Computed values

- the reaction H2O2* → 2 OH* on Rh(111) precovered with 3.0 CH2CHCH2 per nm², 1.01 nm² cell: rev-vdW-DF2 (remark: not checked against measurements) reaction energy with each species adsorbed separately -2.75 eV
- clean InP(110), reaction As (adatom) + P (top layer) → As (top layer) + P (adatom) (an adatom's exchange into the top layer), 1.47 nm² cell: RPBE//r²SCAN+rVV10 (remark: not checked against measurements) reaction energy 0.16 eV
- the reaction Ni(cyclo[CCHCHCHCH])(CH2CHCH2)* → Ni(CH2CHCH2)* + cyclo[CCHCHCHCH]* on Ni/Si-terminated NiSi(010) (axes b < a < c): RPBE//rev-vdW-DF2 (remark: this method puts whole depositions too far uphill; an adsorbate's ring lies on the surface, and has nearly left its metal) reaction energy with each species adsorbed separately -0.98 eV
- CH3CH2I(ads) → C2H5(ads) + I(ads) on Ru(0001) with 1.3 nm⁻² of preadsorbed 1,5-cyclooctadiene, 1.59 nm² cell, cod: 1,5-cyclooctadiene: r²SCAN+rVV10//rev-vdW-DF2 (remark: not checked against measurements) reaction energy with each species adsorbed separately -1.78 eV
- OH-terminated α-cristobalite SiO2(101) with 4.9 OH nm⁻² as single silanols, reaction O-AlMe2* + MeNH2 → O-AlMe(NHMe)* + CH4 (co-reactant's ligand exchange; following O-H* + AlMe3 → O-AlMe2* + CH4; the grafted Al is bonded to one O and one OH of the surface), 1.63 nm² supercell: HSE06-D3(BJ)//r²SCAN+rVV10 (remark: not checked against measurements) E(separated products) − E(separated reactants) at the best site found -1.18 eV, E(adsorbed products before desorption) − E(separated reactants) -0.54 eV
- amorphous SiBCN containing 8 atomic percent hydrogen (modeled as Si28B24N54C8H10), reaction Si-N + HBr → Si-Br + H-N of one molecule with one Si-N bond, one representative scissile bond of 1.67 Å making angles of 124° and 140° at N, first shells: 3 N and 1 C around the attacked Si, 3 Si around the leaving N: PBE0-D3(BJ) on r²SCAN+rVV10 geometries (remark: the same calculation in r2SCAN+rVV10 missed its lab check on reaction energies; the glass is a bond-switching model; other bonds change too; this glass's gap and easiest reactions may be those of defects; the attacked bond doesn't fully break) energy change on reaction, starting from the free gas and the gas-free glass (negative when favoured) 4.41 eV
- α-phase Al2O3(0001) surface after hydroxylation, with an areal density of bridging OH of 15.3 nm⁻², reaction O-H* + O-Co(C5H5)* → (O)2Co* + CpH (later ligand exchange; following O-H* + CoCp2 → O-Co(C5H5)* + CpH; the grafted Co is bonded to one O and two OH of the surface), 1.37 nm² surface cell: RPBE//r²SCAN+rVV10 (remark: not checked against measurements; its electronic state is in doubt; the initial surface has a lower form; the reference surface isn't in its lowest form; the surface rearranged as it relaxed) ΔE_r at the best site identified, products at infinite separation 1.17 eV
- CH2CHCH2(ads) → CH2CHCH(ads) + H(ads) on Al-terminated Ni2Al3(10-11): rev-vdW-DF2 (remark: not checked against measurements) reaction energy with each species adsorbed separately 0.15 eV
- glassy La2Hf2O7, reaction La-O + NH3 → La-NH2 + H-O of one molecule with one La-O bond, one scissile bond of 2.43 Å picked for a low-energy TS, attacked La centre bearing 5 O, departing O bearing 1 Hf and 2 La at 118° and 129° to the scissile bond: r²SCAN+rVV10 (remark: this method missed its lab check on reaction energies; a learned potential made the glass; other bonds change too; the search is unsure in glasses with a metal; the attacked bond doesn't fully break) energy change on reaction, starting from the free gas and the gas-free glass (negative when favoured) 0.00 eV
- surface reaction Ta(CH3)3(NH)Cl2* → Ta(CH3)2(NH)Cl2* + CH3* on the N termination of ε-phase TaN(10-11): optB88-vdW//rev-vdW-DF2 (remark: this method puts whole depositions too far uphill) reaction energy with each species adsorbed separately -1.78 eV
- HCOOH* → HCO* + OH* on CH2CHCH2-precovered Ir(111) (2.9 CH2CHCH2/nm²), surface cell area 1.03 nm²: RPBE//rev-vdW-DF2 (remark: not checked against measurements) reaction energy with each species adsorbed separately 0.41 eV
- the reaction CO* → C* + O* on Si/Ti-terminated Ti5Si3(0001): optB88-vdW//rev-vdW-DF2 (remark: not checked against measurements; the program warned about an electronic state; an adsorbed atom has sunk below the surface) reaction energy with each species adsorbed separately -5.14 eV
- elementary step Mo(OH)Cl4* + H* → MoCl4* + H2O* on β-Mo2N(001) with mixed Mo/N termination: rev-vdW-DF2 (remark: this method puts whole depositions too far uphill) reaction energy with each species adsorbed separately 0.41 eV
- Si(001) 2x1 (rest of the surface covered with H), reaction SnH3* + H* → SnH2* + H2(g) (elimination from an adsorbed fragment; the group's H leaves with the other site's H) at the two atoms of one dimer (Si-SnH3 and Si-H), 2.36 nm² supercell: RPBE//r²SCAN+rVV10 (remark: not checked against measurements; the path's product lies well above the lowest) reaction energy ΔE with the products at infinite separation 1.87 eV
- clean (001) surface of InAs in the β2(2×4) structure, reaction PH2C(CH3)3(g) → PHC(CH3)3* + H* (dissociative adsorption) at the two atoms of one dimer (bare As and bare As), top-dimer site, 2.96 nm² simulation cell: r²SCAN+rVV10 (remark: not checked against measurements) reaction energy ΔE, separated reactants → product -0.36 eV
- amorphous Ta2O5 surface with an OH density of 4.7 nm⁻², reaction O-H* + O-Zr(NEtMe)3* → (O)2Zr(NEtMe)2* + HNEtMe (later ligand exchange; following O-H* + Zr(NEtMe)4 → O-Zr(NEtMe)3* + HNEtMe; the grafted Zr is bonded to one O and one OH of the surface), 1.27 nm² surface cell: r²SCAN+rVV10 (remark: not checked against measurements; one patch of a glass that a learned potential made) ΔE_r at the best site identified, products at infinite separation -0.48 eV